Sc5IrZn4 (P4/mmm), (101) surface, 12.8 Å film by PBEsol → surface energy γ 1.69 J/m^2
Y-Sc compound Y3Sc2 (C2/c), (001) face, 8.3 Å thin film by PET-MAD-S 1.6 (machine-learned potential) → surface energy γ 1.30 J/m^2
Zr-Au-Ag compound Zr2AuAg (P4mm), (110) face, 7.4 Å thin film by r²SCAN → surface energy γ 1.59 J/m^2
lanthanum rhodium arsenide La2RhAs2 (P63/mmc), (11-20) face, 8.5 Å thin film by PBEsol → surface energy γ 1.20 J/m^2
Ag-Cu compound Ag8Cu (P-1), (001) face, 12.2 Å thin film by PBEsol → surface energy γ 1.20 J/m^2
Ti-Ni-Cu compound TiNi2Cu (Pmmn), (100) face, 6.3 Å thin film by r2SCAN+rVV10 → surface energy γ 2.34 J/m^2
Sc-Rh-Zn compound Sc3Rh4Zn (R-3m), (10-10) face, 5.1 Å thin film by r²SCAN → surface energy γ 1.98 J/m^2
barium tin telluride Ba2SnTe3 (C2/c), (001) face, 9.0 Å thin film by r2SCAN+SOC (remark: doubtful: it includes the strain energy of another functional's geometry) → surface energy γ 0.30 J/m^2
sodium thallium bromide Na2Tl3Br5 (C2/m), (100) face, 12.7 Å thin film by HSE06 → surface energy γ 0.15 J/m^2
Ti-W-Ag-Al compound TiW2AgAl5 (Fmm2), (010) face, 13.5 Å thin film by r2SCAN+rVV10 (remark: doubtful: it includes the strain energy of another functional's geometry) → surface energy γ 2.02 J/m^2
niobium cobalt phosphide NbCoP (Pnma), (100) face, 12.1 Å thin film by MACE-MPA-0 (machine-learned potential) → surface energy γ 2.58 J/m^2
RbKCl2 (Fm-3m), (110) surface, 10.8 Å film by PBEsol+D3 (remark: doubtful: it includes the strain energy of another functional's geometry) → surface energy γ 0.43 J/m^2
Ti-Nb-Ru compound Ti3Nb2Ru5 (P4/mmm), (110) face, 4.3 Å thin film by LDA (remark: doubtful: it includes the strain energy of another functional's geometry) → surface energy γ 2.69 J/m^2
Zr6C2N (P42/mnm), (001) face, 10.0 Å thin film by PBEsol → surface energy γ 2.68 J/m^2
D019 Ti3Sn (P63/mmc), (10-11) face, 3.4 Å thin film by LDA (remark: doubtful: it includes the strain energy of another functional's geometry) → surface energy γ 2.20 J/m^2
magnesium cadmium zinc sulfide MgCd2ZnS4 (R3m), (11-20) face, 4.0 Å thin film by r²SCAN → surface energy γ 0.41 J/m^2